Computed values

- reaction RhCp(CO)2* → Rh(CO)2* + (Cp)* on Rh(111) precovered with 1.3 (Cp) per nm², 1.57 nm² of surface per periodic cell: harmonic transition-state theory on r2SCAN+rVV10//rev-vdW-DF2 (remark: the same calculation in rev-vdW-DF2 missed its lab check on clean surfaces' barriers; DFT didn't follow the whole path; the slab's lower magnetic state isn't used; may be too fast, as any rise to the separated fragments isn't counted) log10 of the reaction probability per collision from the gas (300 °C, if the layer doesn't block it) 0.0
- V_O defect in the interface region of a-Al₂O₃ on a-SiO₂, 1.2 Å into the amorphous Al₂O₃ from interface 2, site bonded to 2 Al, E_F at the VBM of amorphous Al₂O₃, vs. O₂ molecules: DFT-HSE06 (remark: one site in one model; includes a wider rearrangement of the stack; not converged with the cell's size; a lower structure may be missing; not checked against measurements) formation energy (charge +2) 0.31 eV
- Ir (Fm-3m), free-standing 1.78 nm thick (111) film, 8 atomic layers, with 7.8 N atoms/nm² adsorbed in an ordered layer on the top face: DFT-r2SCAN (remark: this method missed its lab check on elements' work functions; the adsorbed layer is unstable against desorbing as molecules) work function (mean of the top and bottom faces) 5.93 eV
- non-crystalline InGaZnO₄, O atom (bonded to 2 In and 2 Zn; 3.08 Å from the defect) at interstitial H (charge -1; as a hydroxyl; nearest metals Ga at 2.2 Å, Zn at 2.3 Å, Ga at 2.7 Å, Ga at 2.7 Å and In at 3.0 Å): HSE06 on r2SCAN geometries (remark: such values missed their lab check; a learned potential made the glass; metals trap two of the electrons, and in HSE06 such forms are almost never as stable as charge +1) quadrupole coupling C_Q of ¹⁷O 1.99 MHz
- AlCl₃/α-quartz SiO₂(0001) (9.7 F nm⁻²), molecular adsorption, coverage 0.70 nm⁻²: HSE06-D3//r2SCAN+rVV10 (remark: not checked against measurements) adsorption energy (against half a free Al2Cl6 molecule) 0.03 eV
- an N dangling bond (backed by two Si) near the interface of Si3N4 on the polar faces of GaN, 2.4 Å into the amorphous Si3N4 from interface 2, the N face, (000-1), of GaN against Si3N4, total charge 0, reaction: N• + H2 → N-H + H: r2SCAN+rVV10 + transition-state theory with a kT/h prefactor (remark: one path at one site in one model; the released atom ends up bonded, not free; not checked against measurements) log10 of the zero-point-corrected forward rate per second (at 125 °C) 3.3, log10 of the zero-point-corrected forward rate per second (at 400 °C) 7.5
- aqueous Ge-O scission with OH⁻ as the etching species (Ge(OH)₃-OGe(OH)₃ cluster for GeO₂), 1 M etchant, 3 more waters treated explicitly, associative channel: r2SCAN-D4/SMD//B3LYP-D4 (remark: this method missed its lab check) Gibbs energy barrier at 25 °C (largest rise from the reactants or any minimum reached first) 35.5 kJ/mol, log10 of the Eyring rate per bond in s⁻¹ (25 °C, 1 mol/L of etchant) 6.6
- SiPh(OMe)3 adsorbed on β-Si3N4(0001) with 6.0 F and 6.0 NH per nm², molecular adsorption, coverage 0.67 nm⁻²: HSE06-D3//r2SCAN+rVV10 (remark: not checked against measurements) adsorption energy (negative if bound) -0.83 eV
- ZrBr3 adsorbed on Si-terminated ZrSi2(021) (axes c < a < b): rev-vdW-DF2 (remark: this method missed its lab check on binding energies) harmonic free energy of adsorption at 10 Pa (200 °C) -2.20 eV, harmonic free energy of adsorption at 10 Pa (300 °C) -1.91 eV, harmonic free energy of adsorption at 10 Pa (400 °C) -1.62 eV
- CH₃N(CH)CH₂ adsorbate on Mo(110): rev-vdW-DF2 shortest bond from adsorbate C to surface Mo 2.13 Å, shortest bond from adsorbate N to surface Mo 2.18 Å, longest C-N bond length within the adsorbate 1.47 Å
- gas-phase reaction SiH3Cl → SiHCl + H2: transition-state theory on CCSD(T)//PBE0-D3(BJ) (remark: not checked against measurements) log10 of the high-pressure rate constant in s⁻¹ (200 °C) -15.4, log10 of the high-pressure rate constant in s⁻¹ (300 °C) -10.2, log10 of the high-pressure rate constant in s⁻¹ (400 °C) -6.6
- C₂H₅* → CH₃* + CH₂* on Al/Sc-terminated Al₃Sc(111): harmonic transition-state theory on rev-vdW-DF2 (remark: this method missed its lab check on barriers) log10 of the forward rate constant in s⁻¹ (200 °C) -5.0, log10 of the forward rate constant in s⁻¹ (300 °C) -1.8, log10 of the forward rate constant in s⁻¹ (400 °C) 0.5, log10 of the backward rate constant in s⁻¹ (300 °C, per site at unit coverages) -4.9
- non-crystalline Ga₂O₃, Ga atom (bonded to 5 O; 3.77 Å from the defect) at interstitial H (charge -1; as H on metal; nearest metals Ga at 1.6 Å, Ga at 2.8 Å, Ga at 2.9 Å, Ga at 3.0 Å and Ga at 3.2 Å): LAK on r2SCAN geometries (remark: such values missed their lab check; a learned potential made the glass; usually not the lowest form at this charge) quadrupole coupling C_Q of ⁷¹Ga 18.1 MHz
- the fcc Cu(111) / CsCl-type NiAl(110) junction, listed from the bottom up, matched at 20:9 surface cells, strained by up to 2%, each crystal's close-packed rows turned from the last one's by 14°: LAK + Landauer transport (remark: the same calculation in r2SCAN missed its lab check on sharp joins of pure metals; an idealized interface) specific resistance 0.374 fΩ m², mean electron reflection probability (incident from the lower Cu) 31.9 %, mean electron reflection probability (incident from the upper NiAl) 24.8 %, Landauer conductance per area 0.7601 ×10¹⁵ S/m²
- glassy Si₄O₅N₂, reaction Si-N + H2O → Si-OH + H-N of one molecule with one Si-N bond, for one typical Si–N bond of length 1.73 Å, Si bound to 2 O and 2 N, departing N bound to 3 Si, Si–N–Si angles of 131° and 131° to this bond: PBE0-D3(BJ) on r2SCAN+rVV10 geometries (remark: not checked against measurements; a learned potential made the glass) energy of the molecule beside the bond before it reacts (relative to the free gas and the empty glass) -0.60 eV
- non-crystalline In–Ga–Zn oxide with [In]:[Ga]:[Zn] = 4:1:1, O atom (bonded to 3 In and 1 Zn at 2.08 to 2.22 Å), non-defective cell, melt-quench realization 3: r2SCAN with semicore states (remark: such values missed their lab check; a learned potential made the glass) quadrupole coupling C_Q of ¹⁷O -2.65 MHz